DFT results

Crystal  Space group  Case  Method  Remark  Result
OH-terminated amorphous Al2O3 (7.2 OH nm⁻²)  -  surface O atom (bonded to H and Al, and to Mo of the adsorbate; 0.6 Å below the adsorbate-free surface's top heavy atom) beside reacted Mo(NtBu)2(NMe2)2 (turned into C12H31MoN4 (with H from the slab, on O)), surface concentration Γ = 0.45 nm⁻²  r2SCAN+rVV10  one small patch, and a learned potential made the glass; the surface is metastable, as it has a lower form; other products may be lower  bond length O-H 0.96 Å; bond length O-Al 1.89 Å; bond length O-Mo (to the adsorbate) 2.16 Å
α-cristobalite SiO2(101) with 4.9 single silanols per nm²  -  band of the O-H stretch of hydrogen-bonded OH2 bonded to La (one mode per cell) at the reacting site after the step La-O-H* + Hf(NMe2)4 → La-O-Hf(NMe2)3* + HNMe2 (earlier: LaCp3 binds at O-H and loses Cp as CpH, then H2O replaces the grafted group's Cp with OH, releasing CpH (twice)), 1.6 nm² cell  PBEsol  not checked against measurements; another conformer than in r2SCAN+rVV10; other bonds also changed, which the equation doesn't show; the product may have lower forms  infrared intensity (per cell, field normal to the surface) 360 km/mol
non-crystalline In-Zn oxide of metal composition In:Zn = 1:3  -  O atom (bonded to 4 Zn; 2.66 Å from the defect) at interstitial H (charge -1; as a hydroxyl; nearest metals Zn at 2.3 Å, Zn at 2.4 Å, Zn at 2.5 Å, Zn at 2.5 Å and Zn at 2.5 Å)  HSE06 on r2SCAN geometries  such values missed their lab check; a learned potential made the glass; it may ionize in a larger cell; metals trap two of the electrons, and in HSE06 such forms are almost never as stable as charge +1  quadrupole coupling C_Q of ¹⁷O 1.99 MHz
ZnTe  F-43m  interstitial H next to interstitial H, charge 0, nearly D2d symmetry, atom: the other of the defect's two H, with 1 H as neighbours  r²SCAN  -  single-atom (Einstein) wavenumber (stiffest axis, with all other atoms held) 3014 cm-1; single-atom (Einstein) wavenumber (middle axis, with all other atoms held) 484 cm-1; single-atom (Einstein) wavenumber (softest axis, with all other atoms held) 359 cm-1
interstitial H near the interface of amorphous Al2O3 on SnO(001)  -  0.4 Å into the amorphous Al2O3 from interface 1, bonded to 1 O at charge +1, bonded to 1 Sn at charge -1, Fermi level at the VBM of SnO, against H2 molecules  r2SCAN+rVV10  one site in one model; its depth differs with its charge; not checked against measurements  formation energy (charge -1) 0.98 eV
beta-Ga2O3  C2/m  Au on Ga's site, octahedral Ga site, neutral, 1e20 defects/cm³, 300 K, relaxation-time approximation  HSE06 (partly with r2SCAN force constants) + T-matrix and Boltzmann transport  the same calculation in r2SCAN missed its lab check  phonon frequency (below which 50% of the heat is carried) 2.1 THz; phonon mean free path (below which 50% of the heat is carried) 69 nm
zinc-blende SiGe  -  Sb substituting for Si adjacent to P substituting for Ge, an ordered alloy, charge +1, spin 1/2, about C3v symmetry, nucleus: Si with 4 Ge at 2.39 to 2.40 Å, 9.64 Å from the atom with the most spin, mean of 3 alike  HSE06  rough, as it's sensitive to the k-mesh; the isotropic part lacks core polarization  principal ²⁹Si hyperfine value (smallest in size) -14.9 MHz; principal ²⁹Si hyperfine value (middle in size) -15.2 MHz; principal ²⁹Si hyperfine value (largest in size) -15.7 MHz
monoclinic HfO2  -  Zr substituting for Hf adjacent to Si substituting for Hf, charge +1, spin 1/2, about C1 symmetry, nucleus: Hf with 7 O at 2.05 to 2.23 Å, 2.18 Å from the atom with the most spin  HSE06  -  net spin on the atom (in its Voronoi cell) -0.005 electrons; net d spin on the atom (in its PAW sphere) -0.005 electrons
amorphous Al2O3/amorphous InGaZnO4 heterostructure  -  Al atom (bonded to 4 O at 1.73 to 1.82 Å; 3.0 Å from the defect's centre; 5.4 Å into the amorphous Al2O3 from the interface) at In on Al's site (charge 0; 5.1 Å into the amorphous Al2O3 from the interface) in a stack  HSE06 ΔSCF  atoms' shifts narrowly missed their lab check; one small model of the interface; the frozen core made Al's shifts 12% off in test molecules  core-level Al 2p binding-energy shift (relative to the same atom without the defect) 0.40 eV
bare RuAl(110) surface  -  ordered monolayer of the alkyne C20H38 (R-C≡CH → RCC* + ½ H2, R = octadecyl)  optB88-vdW on rev-vdW-DF2 geometries  not checked against measurements; r2SCAN+rVV10's magnetism here may be an artefact; a small difference, which magnifies errors  reaction energy per added molecule (on going from 3.19 to 3.99 per nm², negative if favourable) -4.6 eV; reaction energy per added molecule (on going from 3.99 to 5.32 per nm², negative if favourable) -3.5 eV
gas-phase dissociative electron attachment e⁻ + Pt(OH)(hfac) → Pt(OH)⁻ + hfac  -  hfac: hexafluoroacetylacetonato  PBE0-D3(BJ)//ωB97X-D3(BJ)  not checked against measurements  thermochemical threshold energy at 0 K 1.85 eV
wurtzite GaN  P63mc  F on N's site next to Mn on Ga's site, charge +2, spin 2, about Cs symmetry, nucleus: Ga with 4 N at 1.93 to 1.95 Å, 3.25 Å from the atom with the most spin, mean of 2 alike  PBEsol on HSE06 geometries  the isotropic part lacks core polarization  isotropic ⁶⁹Ga hyperfine coupling a 21.0 MHz; axial ⁶⁹Ga hyperfine coupling b (A∥ = a + 2b) 1.45 MHz
first intermediate in the aqueous cleavage of the Si-N bond of SiCl(OH)2-NHSiH3 (a cluster model of nitride with leftover Cl) by F⁻  -  3 further explicit waters, etchant at 1 mol/L, associative path; at this point: adduct  ωB97M-V/SMD//B3LYP-D4  -  Si-N Wiberg bond order (bond to the leaving group) 0.79; intrinsic atomic orbital charge on the central Si 1.79 e; intrinsic atomic orbital charge on the leaving N -1.19 e; Si-F Wiberg bond order (new bond) 0.48
bare Co(0001) surface  -  surface Co atom (bonded to H and 9 Co, and to O of the adsorbate; 0.1 Å above the adsorbate-free surface's top heavy atom) beside the adsorbed product of the step OMe* → H2C=O* + H* (earlier: OMe is adsorbed alone), surface concentration Γ = 1.19 nm⁻²  r2SCAN on r2SCAN+rVV10 geometries  the product may have lower forms  Bader charge of Co (ground state) 0.27 e; Bader charge of Co (with the core hole, counting its charge) 0.11 e; local spin moment of Co (ground state) 1.91 μB; local spin moment of Co (with the core hole) 0.54 μB
Hf1 O4 Zr1  Pc  H at an interstitial site adjacent to Ti substituting for Hf, polar orthorhombic phase, Hf and Zr in alternate (001) planes, charge -2, spin 1/2, about C1 symmetry, nucleus: Zr with 7 O at 2.05 to 2.25 Å, 3.42 Å from the atom with the most spin  r2SCAN on HSE06 geometries  hardly checked against measurements for such a metal; the isotropic part is numerically unsure by about 3 MHz; the isotropic part lacks core polarization; in a test radical the isotropic part was over 25% off the all-electron value  isotropic ⁹¹Zr hyperfine coupling a -3.50 MHz
Nb at the coincidence interface of Cu(111) with Ru(0001)  -  one solute atom per 0.72 nm², matched at 13:12 surface cells, rotated by 16.1°, Ru strained by -2.7% and -2.7%  r²SCAN  this method missed its lab check; an idealized interface, with no sites tried inside the Ru; the conductor would break within itself first  Rice-Wang change in the work of separation per solute atom (negative if embrittling) (solute on the Ru fracture surface) 0.39 eV; change in the work of separation per area (solute on the Ru fracture surface) 0.09 J/m²